First-principles data

Al atom adsorbed on the Rh(100) surface by rev-vdW-DF2 → net Bader charge on the adsorbate 1.32 e, work function change on adsorption (one adsorbate per 1.16 nm²) -0.28 eV, highest harmonic wavenumber of the adsorbate 276 cm-1
surface-bound Ni(CH₃)Cl on aluminum-terminated Ni₂Al₃(101̄1) by rev-vdW-DF2 → net Bader charge on the adsorbate -2.79 e, work function change on adsorption (one adsorbate per 1.21 nm²) 0.31 eV, highest harmonic wavenumber of the adsorbate 2997 cm-1
(CH₃)₃CNH₂ on the cymene-covered Ru(0001) surface (0.6 cymene nm⁻²), 1.59 nm² cell, cymene: p-cymene by rev-vdW-DF2 → net Bader charge on the adsorbate 0.08 e, work function change on adsorption -0.55 eV, highest harmonic wavenumber of the adsorbate 3325 cm-1
SiCl2 adsorbed on Mo/Si-terminated tetragonal MoSi2(110) by rev-vdW-DF2 → net Bader charge on the adsorbate -0.53 e